Computed values

DFT (r2SCAN) predicts that Dy2MgTiO6 in R3m, No. 160 has a theoretical density of 6.32 g/cm^3 and an E_hull (compound itself excluded from the hull) of 237 meV atom⁻¹.

DFT-PBEsol predicts that LiPt5Cu2Zn2H2 in P4/mmm, No. 123 has a theoretical density of 14.85 g/cm^3, an E_hull (compound itself excluded from the hull) of 102 meV atom⁻¹ and a N(EF) of 0.25 per eV per atom.

r²SCAN+rVV10 predicts that InSn2Cl5 in I4/mcm has a theoretical density of 4.07 g/cm^3, an E_hull (compound itself excluded from the hull) of 21 meV atom⁻¹ and a cohesive energy of the solid of 3.18 eV/atom.

r²SCAN+rVV10 predicts that NaGeTaO5 in C2/c, No. 15 has a theoretical density of 5.86 g/cm^3, an E_hull (compound itself excluded from the hull) of 11 meV atom⁻¹ and a cohesive energy of the solid of 6.01 eV/atom.

DFT (r2SCAN) gives Ba3LaAgMn2O9 in P321, No. 150 a theoretical density of 6.53 g/cm^3, an E_hull (compound itself excluded from the hull) of 66 meV atom⁻¹ and a cohesive energy of the solid of 5.36 eV/atom.

r²SCAN+rVV10 predicts that InAsS in Pnma, No. 62 has a theoretical density of 4.98 g/cm^3, an E_hull (compound itself excluded from the hull) of 58 meV atom⁻¹ and a cohesive energy of the solid of 3.38 eV/atom.

r²SCAN+rVV10 gives molybdenum trioxide in P-62m, No. 189 a theoretical density of 3.94 g/cm^3, an E_hull (compound itself excluded from the hull) of 41 meV atom⁻¹ and a cohesive energy of the solid of 5.69 eV/atom. Experiment gives MoO3 (Pnma) a density of 4.69 g/cm³ (298 K). Experiment gives MoO3 (rhombic, Pnma) a cohesive energy of 5.5367 eV per atom (0 K).

DFT (r2SCAN) predicts that rubidium germanium chloride in Pnma, No. 62 has a theoretical density of 3.16 g/cm^3, an E_hull (compound itself excluded from the hull) of 51 meV atom⁻¹ and a cohesive energy of the solid of 3.17 eV/atom.

r²SCAN+rVV10 predicts that LiY3MgAs4 in R3m, No. 160 has a theoretical density of 4.86 g/cm^3, an E_hull (compound itself excluded from the hull) of 23 meV atom⁻¹, a cohesive energy of the solid of 4.68 eV/atom and a N(EF) of 0.08 per eV per atom.

r²SCAN+rVV10 gives chalcopyrite CdSiSb2 a theoretical density of 5.33 g/cm^3, an E_hull (compound itself excluded from the hull) of 79 meV atom⁻¹ and a cohesive energy of the solid of 2.90 eV/atom.

r²SCAN+rVV10 predicts that Mg3SbAs in P3m1 has a theoretical density of 3.82 g/cm^3, an E_hull (compound itself excluded from the hull) of 37 meV atom⁻¹ and a cohesive energy of the solid of 2.86 eV/atom.

r²SCAN+rVV10 gives SrBi2O4 in Pbam, No. 55 a theoretical density of 6.74 g/cm^3, an E_hull (compound itself excluded from the hull) of 112 meV atom⁻¹ and a cohesive energy of the solid of 4.43 eV/atom. Experiment gives SrBi2O4 (C2/m) a density of 7.392 g/cm³ (from XRD lattice parameters).

r²SCAN+rVV10 gives LaIr4Sn3Sb9 in R3, No. 146 a theoretical density of 9.65 g/cm^3, an E_hull (compound itself excluded from the hull) of -18 meV atom⁻¹ and a cohesive energy of the solid of 4.64 eV/atom.

DFT (r2SCAN) gives NaFe2As2 in I4/mmm, No. 139 a theoretical density of 4.87 g/cm^3, an E_hull (compound itself excluded from the hull) of -15 meV atom⁻¹, a cohesive energy of the solid of 3.53 eV/atom and a N(EF) of 0.14 per eV per atom.

r²SCAN+rVV10 predicts that barium iodate in P21, No. 4 has a theoretical density of 4.97 g/cm^3 and a cohesive energy of the solid of 3.58 eV/atom. Measurements on Ba(IO3)2 (C2/c) find a density of 5.23 g/cm³ (293 K).

DFT (r2SCAN) gives Ti2GeSi3 in C2, No. 5 a theoretical density of 4.85 g/cm^3, an E_hull (compound itself excluded from the hull) of 67 meV atom⁻¹, a cohesive energy of the solid of 5.01 eV/atom and a N(EF) of 0.36 per eV per atom.